We ran scalar-relativistic CCSD(T) on the iron–cadmium neutral-atom pair in isolation (pair energy minus the sum of the isolated-atom energies, lowest state found) (remark: not checked against measurements) and found that its energy relative to the separated atoms at R = 0.8 Å is 350.5 eV, its energy relative to the separated atoms at R = 0.9 Å is 220.9 eV, its energy relative to the separated atoms at R = 1 Å is 143.8 eV, its energy relative to the separated atoms at R = 1.1 Å is 94.64 eV, its energy relative to the separated atoms at R = 1.2 Å is 63.01 eV and its energy relative to the separated atoms at R = 1.4 Å is 28.78 eV.